{"compound": "isolated Ru adatom on 2 ML of pseudomorphic Ni on Cu(100)", "method": "transition-state theory on PBEsol", "remark": "not checked against measurements; the added element's arrangement is assumed; the prefactor is assumed, and may be tenfold off", "exchange frequency per pathway with a surface atom at 25 °C [s⁻¹]": 9.9, "exchange frequency per pathway with a surface atom at 100 °C [s⁻¹]": 2000, "exchange frequency per pathway with a surface atom at 250 °C [s⁻¹]": 850000, "exchange frequency per pathway with a surface atom at 400 °C [s⁻¹]": 2.5e+07}